| Compound | Case | Functional | Remark | Result |
|---|---|---|---|---|
| InGaZnO4 quenched into the amorphous state at 270 K ps⁻¹ | O atom (bonded to 1 In, 1 Ga and 1 Zn; 2.74 Å from the defect) at an O vacancy holding one H (charge +1; as H on metal; the missing O was bonded to 2 In, 1 Ga and 1 Zn; nearest metals Ga at 1.8 Å, In at 2.2 Å, In at 2.3 Å, Zn at 2.4 Å and In at 3.6 Å) | DFT-r2SCAN | such values missed their lab check; a learned potential made the glass; the sign means little, as η is near 1 | ¹⁷O quadrupole coupling constant (C_Q) -2.53 MHz; quadrupolar asymmetry 0.90 |
| amorphous In-Ga oxide (In:Ga = 2:1) | O atom (bonded to 2 In and 1 Ga; to 3 In and 1 Ga without the defect; 1.49 Å from the defect) at interstitial H (charge -1; as a hydroxyl; nearest metals Ga at 2.4 Å, In at 2.5 Å, Ga at 2.6 Å, In at 2.6 Å and In at 2.7 Å) | HSE06 on r2SCAN geometries | such values missed their lab check; a learned potential made the glass; metals trap two of the electrons, and in HSE06 such forms are almost never as stable as charge +1 | ¹⁷O quadrupole coupling constant (C_Q) 3.33 MHz |
| amorphous In-Ga-Zn oxide (In:Ga:Zn = 10:1:1) | O atom (bonded to 4 In; 2.85 Å from the defect) at an O vacancy (charge +2; the missing O was bonded to 2 In and 1 Zn; nearest metals In at 2.1 Å, Zn at 2.2 Å, In at 2.6 Å, In at 3.3 Å and In at 3.4 Å) | DFT-r2SCAN | such values missed their lab check; a learned potential made the glass; the sign means little, as η is near 1 | ¹⁷O quadrupole coupling constant (C_Q) -1.06 MHz; quadrupolar asymmetry 0.90 |
| amorphous oxide with a metal composition of In:Ga:Zn = 2:2:1 | O atom (bonded to 2 In and 1 Ga at 1.81 to 2.21 Å), defect-free, melt-quenched sample 6 | DFT-r2SCAN | such values missed their lab check; a learned potential made the glass | ¹⁷O quadrupole coupling constant (C_Q) 5.00 MHz; quadrupolar asymmetry 0.66 |
| amorphous oxide with a metal composition of In:Ga:Zn = 1:1:4 | O atom (bonded to 1 Ga and 3 Zn; 3.56 Å from the defect) at interstitial H (charge +1; as a hydroxyl; nearest metals Ga at 2.5 Å, Zn at 2.5 Å, Zn at 2.5 Å, Zn at 2.6 Å and Zn at 2.9 Å) | LAK on r2SCAN geometries | such values missed their lab check; a learned potential made the glass | ¹⁷O quadrupole coupling constant (C_Q) -3.15 MHz |
| amorphous oxide with a metal composition of In:Ga:Zn = 4:1:1 | O atom (bonded to 3 In and 1 Zn at 1.96 to 2.25 Å), defect-free, melt-quenched sample 4 | DFT-r2SCAN | such values missed their lab check; a learned potential made the glass | ¹⁷O quadrupole coupling constant (C_Q) 4.50 MHz; quadrupolar asymmetry 0.45 |
| amorphous In-Ga-Zn oxide (In:Ga:Zn = 3:1:2) | O atom (bonded to 3 In and 1 Ga; 3.79 Å from the defect) at an O vacancy (charge +2; the missing O was bonded to 3 In and 1 Zn; nearest metals Zn at 1.9 Å, In at 1.9 Å, In at 2.6 Å, In at 2.9 Å and In at 3.0 Å) | LAK on r2SCAN geometries | such values missed their lab check; a learned potential made the glass | ¹⁷O quadrupole coupling constant (C_Q) 3.92 MHz |
| amorphous oxide with a metal composition of In:Ga:Zn = 2:1:1 | O atom (bonded to 2 In and 2 Zn; 3.23 Å from the defect) at an O vacancy holding two H (charge 0; as two H on metals; the missing O was bonded to 2 In and 2 Zn; nearest metals Zn at 2.0 Å, In at 2.1 Å, In at 2.2 Å, Zn at 2.5 Å and Zn at 3.4 Å) | LAK on r2SCAN geometries | such values missed their lab check; a learned potential made the glass | ¹⁷O quadrupole coupling constant (C_Q) -3.62 MHz |
| amorphous In-Ga-Zn oxide (In:Ga:Zn = 1:2:1) | O atom (bonded to 2 In and 1 Zn; 3.04 Å from the defect) at an O vacancy (charge 0; the missing O was bonded to 1 Ga and 3 Zn; nearest metals Zn at 1.5 Å, Zn at 1.6 Å, Zn at 1.6 Å, Ga at 2.7 Å and In at 3.5 Å) | LAK on r2SCAN geometries | such values missed their lab check; a learned potential made the glass | ¹⁷O quadrupole coupling constant (C_Q) 5.52 MHz |
| amorphous oxide with a metal composition of In:Ga:Zn = 5:1:6 | O atom (bonded to 2 In and 1 Zn; 2.80 Å from the defect) at an O vacancy holding one H (charge +1; as H on metal; the missing O was bonded to 1 In, 1 Ga and 1 Zn; nearest metals Ga at 1.8 Å, In at 2.0 Å, Zn at 2.8 Å, In at 3.4 Å and Zn at 3.7 Å) | LAK on r2SCAN geometries | such values missed their lab check; a learned potential made the glass | ¹⁷O quadrupole coupling constant (C_Q) 4.02 MHz |
| amorphous In-Zn oxide (In:Zn = 1:2) | O atom (bonded to 1 In and 3 Zn at 1.99 to 2.20 Å), defect-free, quenched sample 2 | DFT-r2SCAN | such values missed their lab check; a learned potential made the glass | ¹⁷O quadrupole coupling constant (C_Q) -3.32 MHz; quadrupolar asymmetry 0.45 |
| amorphous Ga2O3 | O atom (bonded to 3 Ga; 2.36 Å from the defect) at an O vacancy holding two H (charge 0; as two H on metals; the missing O was bonded to 3 Ga; nearest metals Ga at 1.8 Å, Ga at 1.8 Å, Ga at 2.5 Å, Ga at 3.1 Å and Ga at 3.5 Å) | HSE06 on r2SCAN geometries | such values missed their lab check; a learned potential made the glass | ¹⁷O quadrupole coupling constant (C_Q) 6.80 MHz |
| amorphous In-Ga-Zn oxide (In:Ga:Zn = 1:3:2) | O atom (bonded to 2 Ga and 1 Zn at 1.84 to 2.01 Å), defect-free, quenched sample 5 | HSE06 on r2SCAN geometries | such values missed their lab check; a learned potential made the glass | ¹⁷O quadrupole coupling constant (C_Q) 3.93 MHz |
| amorphous oxide with a metal composition of In:Ga:Zn = 2:1:3 | O atom (bonded to 1 In, 1 Ga and 2 Zn; to 1 Ga and 2 Zn without the defect; 3.42 Å from the defect) at an O vacancy (charge 0; the missing O was bonded to 1 In, 1 Ga and 2 Zn; nearest metals Zn at 1.7 Å, In at 1.7 Å, Ga at 2.0 Å, Zn at 2.4 Å and Zn at 3.5 Å) | DFT-r2SCAN | such values missed their lab check; a learned potential made the glass; it may ionize in a larger cell; includes a lasting rearrangement of the glass | ¹⁷O quadrupole coupling constant (C_Q) -2.74 MHz; quadrupolar asymmetry 0.43 |
| amorphous oxide with a metal composition of In:Ga:Zn = 1:1:2 | O atom (bonded to 1 In and 3 Zn at 2.00 to 2.08 Å), defect-free, melt-quenched sample 4 | LAK on r2SCAN geometries | such values missed their lab check; a learned potential made the glass | ¹⁷O quadrupole coupling constant (C_Q) -0.95 MHz |
| amorphous oxide with a metal composition of In:Ga:Zn = 1:4:1 | O atom (bonded to 3 Ga; to 1 In and 3 Ga without the defect; 3.28 Å from the defect) at an O vacancy (charge +2; the missing O was bonded to 1 In and 2 Ga; nearest metals Ga at 2.4 Å, In at 2.5 Å, Ga at 2.9 Å, Ga at 2.9 Å and Ga at 3.3 Å) | DFT-r2SCAN | such values missed their lab check; a learned potential made the glass | ¹⁷O quadrupole coupling constant (C_Q) -3.22 MHz; quadrupolar asymmetry 0.72 |
| amorphous In-Ga-Zn oxide (In:Ga:Zn = 4:2:3) | O atom (of a hydroxyl; neighbours Zn at 2.02 Å (which has 5 O), Zn at 2.03 Å (4 O), In at 2.45 Å (6 O); H at 0.973 Å; 0.97 Å from the defect) at interstitial H (charge +1; as a hydroxyl; nearest metals Zn at 2.4 Å, In at 2.5 Å, Zn at 2.5 Å, In at 2.6 Å and In at 2.6 Å) | DFT-r2SCAN | such values missed their lab check; a learned potential made the glass | ¹⁷O quadrupole coupling constant (C_Q) -6.28 MHz; quadrupolar asymmetry 0.44 |
| non-crystalline Ga-Zn oxide of metal composition Ga:Zn = 1:5 | O atom (bonded to 4 Zn at 1.93 to 2.06 Å), defect-free, melt-quenched sample 1 | DFT-r2SCAN | such values missed their lab check; a learned potential made the glass | ¹⁷O quadrupole coupling constant (C_Q) 3.36 MHz; quadrupolar asymmetry 0.46 |
| non-crystalline Ga-Zn oxide of metal composition Ga:Zn = 1:1 | O atom (bonded to 2 Ga and 2 Zn; 2.66 Å from the defect) at an O vacancy holding one H (charge -1; as H on metal; the missing O was bonded to 2 Ga and 2 Zn; nearest metals Ga at 1.3 Å, Zn at 1.8 Å, Zn at 2.1 Å, Zn at 3.2 Å and Zn at 3.4 Å) | HSE06 on r2SCAN geometries | such values missed their lab check; a learned potential made the glass; metals trap two of the electrons, and in HSE06 such forms are almost never as stable as charge +1 | ¹⁷O quadrupole coupling constant (C_Q) 2.80 MHz |
| amorphous oxide with a metal composition of In:Ga:Zn = 5:1:3 | O atom (bonded to 2 In and 1 Ga; 3.67 Å from the defect) at interstitial H (charge +1; as a hydroxyl; nearest metals Zn at 2.4 Å, In at 2.5 Å, In at 2.8 Å, In at 3.0 Å and In at 3.1 Å) | DFT-r2SCAN | such values missed their lab check; a learned potential made the glass | ¹⁷O quadrupole coupling constant (C_Q) 5.42 MHz; quadrupolar asymmetry 0.36 |
| amorphous In-Zn oxide (In:Zn = 1:3) | O atom (bonded to 2 In and 2 Zn; 3.17 Å from the defect) at interstitial H (charge -1; as a hydroxyl; nearest metals Zn at 2.6 Å, In at 2.7 Å, In at 2.8 Å, Zn at 2.9 Å and Zn at 2.9 Å) | HSE06 on r2SCAN geometries | such values missed their lab check; a learned potential made the glass; it may ionize in a larger cell; metals trap two of the electrons, and in HSE06 such forms are almost never as stable as charge +1 | ¹⁷O quadrupole coupling constant (C_Q) -2.27 MHz |
| amorphous oxide with a metal composition of In:Ga:Zn = 2:3:1 | O atom (bonded to 2 In and 1 Ga at 1.87 to 2.20 Å), defect-free, melt-quenched sample 1 | r2SCAN with semicore states | such values missed their lab check; a learned potential made the glass | ¹⁷O quadrupole coupling constant (C_Q) 5.30 MHz |
| amorphous In-Zn oxide (In:Zn = 1:1) | O atom (bonded to 2 In and 2 Zn; 2.87 Å from the defect) at an O vacancy holding one H (charge -1; as H on metal; the missing O was bonded to 2 In and 1 Zn; nearest metals In at 1.9 Å, Zn at 2.1 Å, In at 2.2 Å, In at 3.2 Å and Zn at 3.6 Å) | HSE06 on r2SCAN geometries | such values missed their lab check; a learned potential made the glass; the structure isn't a minimum in HSE06; it may ionize in a larger cell; metals trap two of the electrons, and in HSE06 such forms are almost never as stable as charge +1 | ¹⁷O quadrupole coupling constant (C_Q) 1.39 MHz |
| amorphous form of In2O3 | O atom (bonded to 3 In; to 4 In without the defect; 2.83 Å from the defect) at interstitial H (charge +1; as a hydroxyl; nearest metals In at 2.5 Å, In at 2.6 Å, In at 2.7 Å, In at 2.7 Å and In at 2.7 Å) | DFT-r2SCAN | such values missed their lab check; a learned potential made the glass | ¹⁷O quadrupole coupling constant (C_Q) 2.55 MHz; quadrupolar asymmetry 0.54 |